gaseous Ge(GeH3)Cl3, name: trichloro(germyl)germane; ωB97X-D3(BJ); Hirshfeld charge on the central germanium 0.32 e; Hirshfeld charge on the germyl ligand 0.11 e; Hirshfeld charge q(Cl) per atom -0.14 e